DFT results

cubic Mo (Im$\bar{3}$m), pair of substitutional chlorine (replacing molybdenum) and interstitial hydrogen atoms, 108 atoms in the defect-free supercell by RPBE on rescaled r2SCAN geometries (remark: not checked against measurements) -> binding energy of the lowest-energy configuration found (positive = attractive) 0.557 eV
hexagonal Ru (P6$_{3}$/mmc), H_i–S_Ru defect pair, 96-site supercell, pair distance 2.17 Å, no shared host neighbors, H coordinated to 3 Ru by RPBE on rescaled r2SCAN geometries (remark: not checked against measurements) -> binding energy of the complex (positive if association is favoured) 0.066 eV